First-principles data

| formula | symmetry | system | functional | remark | result |
|---|---|---|---|---|---|
| amorphous InGaZnO4 with 6.9 OH per nm² | - | band of the antisymmetric Si-C stretch of CH3 bonded to Si (mixed with the rock of CH3 bonded to Si; skeletal bend at Si bonded to two C and two O; one mode per cell) at the reacting site after the step O-H* + O-SiMe2(NMe2)* → (O)2SiMe2* + HNMe2 (earlier: SiMe2(NMe2)2 binds at O-H and loses NMe2 as HNMe2), 1.2 nm² cell | PBEsol | such values missed their lab check in r2SCAN+rVV10; one small patch, and a learned potential made the glass; the product may have lower forms | ω_harm 761 1/cm |
| Rh(CH2CHCHCH2)Cp adsorbed on Rh(111) precovered with 10.2 O per nm² | - | surface cell area 1.57 nm² | rev-vdW-DF2 | this method missed its lab check on clean surfaces | formation energy (against Rh(CH2CHCHCH2)Cp(g)) -1.59 eV; change in E_ads with respect to the pristine surface (positive = less strongly bound) 1.24 eV |
| amorphous phase of In-Ga-Zn-O with 3:2:1 cation stoichiometry | - | O atom (bonded to 1 In, 1 Ga and 1 Zn at 1.82 to 2.14 Å) (the lower in coupling of 2 such), undefected host, quenched structure no. 6 | r2SCAN | such values missed their lab check; a learned potential made the glass | ¹⁷O quadrupole coupling C_Q (eQV_zz/h) 4.57 MHz; electric-field-gradient (EFG) asymmetry η 0.55 |
| rutile SnO2 | P42/mnm | Hg on Sn's site, charge +1, spin 1/2, about C2h symmetry, nucleus: Hg with 6 O at 2.04 to 2.21 Å, part of the defect, 2.21 Å from the atom with the most spin | HSE06 | - | net spin within the atom's Voronoi cell 0.159 electrons; PAW-sphere s spin population of the atom -0.017 electrons; p-orbital spin population in the atom's PAW sphere -0.022 electrons; d contribution to the site's PAW-sphere spin magnetisation 0.185 electrons |
| gaseous RuH(cymene)(SH) | - | cymene: p-cymene | ωB97X-D3(BJ) | - | μ_tot 4.70 D |
| C/graphene (single atom, free-standing sheet, C₆-ring vacancy with its 6 edge atoms replaced by N) | - | - | RPBE-D3(0) on r2SCAN+rVV10 geometries | barely checked against measurements | change in adsorption energy from the pristine sheet to the deepest site, negative if more strongly bound -2.96 eV |
| TaN | P-6m2 | Pd migration by the vacancy mechanism, on N's site, paired with a vacancy of N | PBEsol on r2SCAN geometries | the same calculation in r2SCAN missed its lab check | diffusion activation energy at constant vacancy concentration 2.73 eV |
| substitutionally doped 2H-WSe2 (P63/mmc, V on W, site fraction 12.5%, N_V = 2.0×10²¹ cm⁻³) | - | bulk layered material, ordered neutral dopants, lattice constants fixed at pristine r2SCAN+rVV10 values, SOC neglected | HSE06 on r2SCAN+rVV10 geometries | not checked against measurements; the valence band edge is ill-defined | shift of the lowest minority-spin VBM-derived level upon doping -0.604 eV; share of the valence-band-edge spectral weight in its lowest-energy split component (minority spin) 26 %; doping-induced valence-band-edge shift ΔE_v for the second-lowest split component (minority spin) 0.687 eV; spectral weight of the next-to-lowest minority-spin level formed by the splitting of the top of the valence band 73 % |
| NiSi2 | #225 | CaF2-type, under uniaxial tensile stress along [100] | r2SCAN | - | minimum acoustic wave modulus ρv_min² (35% strain in tension) 13.0 GPa; minimum acoustic wave modulus ρv_min² (37.5% strain in tension) 1.0 GPa |
| Ga/Lu co-doped rocksalt AlN with 16.7% Ga and 16.7% Lu on the cation sites | - | fully relaxed, single Al32Ga8Lu8N48 SQS | r2SCAN+rVV10 | - | effective coordination number around N 5.6; mean N bond length 2.085 Å |
| hydroxylated (001) surface of monoclinic HfO2 with 7.6 bridging OH groups per nm² | - | Si atom (in Cl5Si2; bonded to 3 Cl and Si) of the adsorbed product of the step O-H* + Si2Cl6 → O-Si(SiCl3)Cl2* + HCl (SiCl3 = trichlorosilyl), adsorbed at an areal density of 0.95/nm² | r2SCAN ΔSCF on r2SCAN+rVV10 geometries | its lab check passed, but had no case like this; the product may have lower forms | Si 2p3/2 core ionization energy (relative to the vacuum level of the surface with no adsorbate, calibrated using one experimental peak) 107.09 eV |
| organosilicate glass (SiCOH) with 25% of its bridges as Si-CH2-Si (Si32C16O48H32 model) | - | reaction Si-O + H2S → Si-SH + H-O of one molecule with one Si-O bond, reactant complex, for one Si–O bond (1.63 Å, Si–O–Si angle 138°) chosen for a low-lying TS, with 3 O and 1 C around the attacked Si and 2 Si around the leaving O | r2SCAN+rVV10 | the glass is a bond-switching model | distance between the attacked Si and the leaving O 1.64 Å; Si–S distance (attacked atom to the molecule's S) 4.36 Å; S(molecule)–H(transferred) distance 1.35 Å; O(leaving)–H(transferred) distance 3.38 Å |